SbP in P-3m1, trigonal; r²SCAN+D3(BJ); lattice parameter a: 3.718 Å; c-axis length: 9.223 Å; calculated density: 4.593 g/cm³; mean NN distance: 2.569 Å; mean bond length at the Sb site for 3-fold coordination: 2.569 Å
Sr2ScSbO6 in I4/m, tetragonal, +1.6% equibiaxial strain in (110), other strain components zero; LDA; computed energy gap: 3.45 eV
ordered Hg0.6Zn0.4S in Imm2, orthorhombic; Stillinger-Weber (force field); volume per atom: 22.9 Å³ per atom
LaLuCu2O2Te2 in P4mm, tetragonal; SevenNet-0 (machine-learned potential); ΔH_f: -1.87 eV per atom
Ta2TiCo9 in P-3m1; r²SCAN; ΔH_f: -0.08 eV per atom
RhIr2Al3 intermetallic in P4/mmm, tetragonal; r²SCAN; volume per atom: 13.3 Å³ per atom
HfAuAgZn intermetallic in F-43m, cubic; optB86b-vdW; lowest optical-branch frequency at the BZ center (negative for an imaginary mode): 101.8 cm-1
barium silver phosphide Ba2AgP in R-3m, rhombohedral; r²SCAN (remark: without LO-TO splitting); highest phonon wavenumber at q = 0 (without LO–TO splitting): 198 cm-1